half-Heusler TiCoSb, uniaxial strain ε = +2.4% along [110]
functional: PBE0
calculated band gap: 2.06 eV

ilmenite-type MgSnO₃ [R-3]
functional: HSE06+D3(BJ)
calculated band gap: 4.45 eV
experimental value: MgSnO3 (phase not stated): optical gap = 3.38 eV (film, direct allowed, spray-deposited from 1:1 Mg:Sn solution, annealed at 500 C, Tauc plot)